α-cristobalite SiO2(101) slab carrying 4.9 OCH3 per nm² of surface, surface O atom (bonded to 2 Si, and to Hf of the adsorbate; 2.2 Å below the adsorbate-free surface's top heavy atom) beside intact adsorbed HfCl4, surface coverage 0.61 nm⁻²; r2SCAN+rVV10; shortest O–Si bond length 1.64 Å; O-Si bond length (max) 1.66 Å; surface–adsorbate O–Hf bond length 2.51 Å